With r2SCAN+rVV10//rev-vdW-DF2, we obtain for the reaction cyclo[C(CH3)CH2CH2CH2CH]* → cyclo[C(CH3)CH2CH2CHCH]* + H* on Ru(0001) (remark: not checked against measurements) a ΔE of reaction with adsorbates at infinite separation of -0.47 eV.